First-principles data

HSE06 ΔSCF on r²SCAN+rVV10 geometries run on (110)-oriented GaAs whose outermost Ga atoms each carry one OH and whose outermost As atoms each carry one H, In atom (in C2H6In; bonded to 2 C, and to 2 O of the surface) of the adsorbed product of the step O-H* + InMe3 → O-InMe2* + CH4, coverage 0.74 × 10¹⁴ cm⁻² (remark: not checked against measurements; the surface is metastable, as it has a lower form; the product may have lower forms) finished: core-level In 3d5/2 binding-energy shift (relative to In bonded to 3 C in gaseous InMe3) = -1.64 eV